Calculated properties

Crystal  Space group  Theory  Remark  Result  measured
MnPdAu  P1  r2SCAN  -  volume 15.9 Å³/atom  -
Ga7As3O18  P-1, No. 2  r2SCAN  -  net magnetic moment 0.00 μB/atom  -
V2W3O14  R-3m, No. 166  DD-r2SCANH with spin-orbit coupling  -  theoretical band gap 2.57 eV  -
Si4O7Te  Cm, No. 8  r2SCAN+rVV10  -  density 2.81 g/cm³; energy above competing phases 60 meV/atom; cohesive energy 6.10 eV/atom  -
ScCu2P2  I4/mmm, No. 139  r2SCAN  -  formation energy -0.58 eV/atom  -
Zn2SnGe2O8  C2/c, No. 15  r2SCAN  -  volume 11.1 Å³/atom  -
Ba2MgAu3  Pmmn  r2SCAN  -  shear modulus 14 GPa; Young's modulus 38 GPa  -
Ti5Ga3  P63/mcm, No. 193  r2SCAN  -  formation energy -0.48 eV/atom  -
perovskite lanthanum titanium trioxide  Pnma, No. 62  HSE06  -  theoretical band gap 1.71 eV  band gap = 0.2 eV (orthorhombic perovskite, Pbnm)
Li4CaGd4Mg3Si4O16F8  P1  HSE06  -  theoretical band gap 5.90 eV  -
SbO(AsO4)  C2/c, No. 15  r2SCAN+rVV10  -  net magnetic moment 0.00 μB/atom  -
Nb3Ir4Al2Sb3(221) surface  P-43m, No. 215  r2SCAN+rVV10  may be polar  surface energy 2.15 J/m2  -
YbIr2Ge2  P4/nmm, No. 129  r2SCAN  -  density 13.14 g/cm³; energy above competing phases 30 meV/atom; cohesive energy 5.55 eV/atom; states at Fermi level 0.69 per eV per atom  -
KLaSiO4(010) surface  Pnma, No. 62  r2SCAN  -  ionization energy 5.02 eV  -
Ti3GaN  Pm-3m, No. 221  r2SCAN  -  density 5.51 g/cm³; energy above competing phases 111 meV/atom; cohesive energy 5.40 eV/atom; states at Fermi level 0.82 per eV per atom  -
Li11Ti5O16  P-1, No. 2  r2SCAN  -  volume 8.8 Å³/atom  -